DFT results

r2SCAN gives ordered In₁.₅Ga₀.₅NAs (space group Cm) a unit cell dimension a of 12.38 Å, a length of lattice vector b of 3.848 Å, a unit cell dimension c of 6.746 Å, a D_calc of 6.194 g/cm3, a mean nearest-neighbour distance of 2.200 Å and a lattice parameter β (conventional cell) of 99.10 deg.

PBEsol predicts that HfNiGe₂ (space group P4/nmm) has a lowest optical-branch frequency at the BZ center (negative for an imaginary mode) of 88.63 cm-1.

PBE0 predicts that Ba₃Zn₃AsP₂H₃ (space group R3) has a calculated E_g (direct) of 2.997 eV.

rev-vdW-DF2 predicts that γ-SrRh₂As₂ has a density of states within about 0.2 eV of the Fermi energy of 0.673 states/eV per atom.

HSE06+D3(BJ) predicts that Bi₃AsS₃Te₃ (space group Pm) has an average electron effective mass of 0.40 m0.

vdW-DF3-opt2 gives ordered Zr₂As₀.₅P₀.₅ (space group Imma) (remark: doubtful: it includes the strain energy of another functional's geometry) a formation enthalpy of -0.98 eV per atom.

HSE06 predicts that ordered In₀.₂₅Ga₀.₅Al₀.₂₅Sb (space group P4̄2m) (+2% biaxial strain parallel to (001), zero out-of-plane strain) has a calculated E_g (direct) of 0.445 eV, an elastic strain energy of 8.495 meV atom⁻¹ and an average in-plane stress (tensile positive) of 2.136 GPa.

r²SCAN+SOC predicts that D03-ordered Fe₃Al (+3.6% biaxial strain parallel to (111), zero out-of-plane strain) has a density of states within about 0.2 eV of the Fermi energy of 0.784 states/eV per atom, a maximum local spin moment of 2.733 μB and a maximum absolute m_orb over all atomic sites of 0.072 μB. Experiment gives unstrained Fe3Al (Fm-3m) an ordered moment of 1.46 μB (for Fe, Fe II site, average).

optB88-vdW predicts that Sr4AsP11 (space group P1) has a cell volume per atom of 24.4 Å³/atom.

PBEsol predicts that NbTa₄Mo (space group P3m1) (remark: without LO-TO splitting) has a highest optical phonon frequency at Γ of 209 cm-1.

HSE06 gives Ti3Ag (space group P63/mmc) a calculated bandgap energy of 0.00 eV.

PBEsol gives CrNi (space group P4/mmm) a density of states within about 0.2 eV of the Fermi energy of 1.301 states/eV per atom and a Fermi-surface average of v_F of 2.639 10⁵ m/s.

SevenNet-l3i5 (machine-learned potential) gives YAg₄In (space group F4̄3m) (remark: without LO-TO splitting) a highest optical phonon frequency at Γ of 218 cm-1.

PBEsol predicts that Zr₄NiCu (space group I422) has a cell volume per atom of 18.0 Å³/atom.

PBEsol gives anti-CdI2-type Ti₂O (space group P3̄m1) a formation enthalpy of -1.93 eV per atom.

r2SCAN predicts that In₂NAs (space group R3m) has a D_calc of 6.150 g/cm3, a mean nearest-neighbour distance of 2.297 Å, a unit cell dimension a of 3.888 Å, a unit cell dimension c of 19.72 Å and a mean As-site bond distance (CN = 4) of 2.569 Å.

TM gives TiAl₂Si (space group I4/mmm) a cell volume per atom of 14.6 Å³/atom.

r2SCAN predicts that CdTiBr6 (space group R-3) (remark: without LO-TO splitting) has a highest optical phonon frequency at Γ of 228 cm-1.

LDA predicts that Li₂SiTe₃ (space group Cc) has an average electron effective mass of 0.86 m0.

PET-OMat-S+D3(BJ) (machine-learned potential) predicts that ZrPtS4 (space group C2/m) has a largest normal-mode wavenumber at the simulation cell's Brillouin-zone center of 350.7 cm-1.

r2SCAN predicts that Rh2Zr3Cd (space group Fmmm) (on the lattice of Rh2CdIn3) (remark: without LO-TO splitting) has a highest optical phonon frequency at Γ of 241 cm-1.

HSE06 predicts that GaAl5P5As (space group Cm) has a cell volume per atom of 20.9 Å³/atom.

PET-OMAD-S (machine-learned potential) gives CsKLi₂ZrTe₄ (space group P2) a G_VRH of 6.66 GPa, a Young's modulus (Voigt–Reuss–Hill average) of 17.07 GPa, an isotropic Poisson ratio (VRH) of 0.282, a polycrystalline P-wave velocity of 2.307 km/s, an isotropic aggregate V_S of 1.270 km/s and a Debye temperature from elastic wave velocities of 128.6 K.

SevenNet-l3i5 (machine-learned potential) predicts that CaPtAuIn (space group R3m) has a formation enthalpy of -0.67 eV per atom.